According to optB88-vdW//rev-vdW-DF2, MoF₅ adsorbed on Mo(110) with an Al precoverage of 14.3 nm⁻² (supercell area of 1.12 nm²) (remark: the same calculation in rev-vdW-DF2 missed its lab check on clean surfaces; an adsorbed state may be short-lived; it may split as it lands) has a chemisorption or physisorption energy (negative if bound) of -3.86 eV and an adsorption energy relative to that on the clean surface (positive = destabilized) of 0.22 eV.
According to RPBE//rev-vdW-DF2, Ru(acac)3 adsorbed on O-precovered Ru(101̄5) (5.9 O/nm²) (1.69 nm² cell, acac: acetylacetonate) (remark: the same calculation in rev-vdW-DF2 missed its lab check on clean surfaces; the layer rearranges into a higher form than its reference, and a lower one may exist; the search may have missed a lower arrangement of the layer) has a chemisorption or physisorption energy (negative if bound) of 1.56 eV and an adsorption energy relative to that on the clean surface (positive = destabilized) of 3.00 eV.
According to RPBE-D3//r2SCAN+rVV10, dicobalt hexacarbonyl tert-butylacetylene adsorbed on bare Si(100), with buckled dimers (p(2×2)) (adsorbed as the whole molecule, 0.42 per square nanometre) (remark: the same calculation in r2SCAN+rVV10 missed its lab check; partly dissociated, with a bond stretched by over 18%) has an E_slab+ads − E_slab − E_ads,free of -2.90 eV.
At the optB88-vdW//rev-vdW-DF2 level, cyclo[C(CO)CHCHCHCH] adsorbed on Ir(100) (remark: the same calculation in rev-vdW-DF2 missed its lab check) shows a chemisorption or physisorption energy (negative if bound) of -3.90 eV and an E_form (ref. H₂O(g), CH₄(g), H₂(g)) of 5.16 eV.
At the r2SCAN+rVV10 level, acetic acid adsorbed on GaN(0001), with three F for every four top Ga atoms (adsorbed as the whole molecule, 0.95 per square nanometre) (remark: not checked against measurements; the slab has an unscreened polarization field; a bond of the surface opens) shows an E_slab+ads − E_slab − E_ads,free of -2.29 eV.
According to RPBE-D3//r2SCAN+rVV10, PH₃/α-Al₂O₃(11̄02) (clean surface) (adsorbed as the whole molecule, 0.82 per square nanometre) (remark: not checked against measurements) has an E_slab+ads − E_slab − E_ads,free of -0.83 eV.
At the RPBE-D3//r2SCAN+rVV10 level, EtOH adsorbed on hydroxylated monoclinic ZrO2(001), with 7.5 bridging OH per nm² (adsorbed as the whole molecule, 0.93 per square nanometre) (remark: not checked against measurements) shows an E_slab+ads − E_slab − E_ads,free of -0.90 eV.
According to rev-vdW-DF2, SiH2I2 adsorbed on Si-terminated CoSi2(111) precovered with 3.6 CO per nm² (1.12 nm² cell) (remark: this method missed its lab check on clean surfaces) has a chemisorption or physisorption energy (negative if bound) of -0.59 eV and an adsorption energy relative to that on the clean surface (positive = destabilized) of -0.06 eV.
At the optB88-vdW//rev-vdW-DF2 level, SiH₃CH₃ adsorbate on the Ni/Si-terminated NiSi(111) surface carrying 1.9 C2H5C5H4 per nm² (supercell area of 1.54 nm²) (remark: the same calculation in rev-vdW-DF2 missed its lab check on clean surfaces) shows a chemisorption or physisorption energy (negative if bound) of -0.31 eV.
At the r2SCAN+rVV10//rev-vdW-DF2 level, CH₃ on the Si-terminated (111) facet of TiSi₂ (C54 structure) after preadsorption of 4.4 CH₃CH(CH₃)O per nm² (supercell area of 1.36 nm²) (remark: the same calculation in rev-vdW-DF2 missed its lab check on clean surfaces; the surface itself rearranges; the layer rearranges into a higher form than its reference, and a lower one may exist; an adsorbed state may be short-lived; the layer has a lower arrangement that the search missed; the search may have missed a lower arrangement of the layer) shows a chemisorption or physisorption energy (negative if bound) of -1.75 eV and an adsorption energy relative to that on the clean surface (positive = destabilized) of 0.33 eV.
At the rev-vdW-DF2 level, CH₃CH₂I on Rh(111) in the presence of preadsorbed EtCp (1.9 ligands/nm²) (supercell area of 1.57 nm²) (remark: this method missed its lab check on clean surfaces) shows a chemisorption or physisorption energy (negative if bound) of -1.12 eV.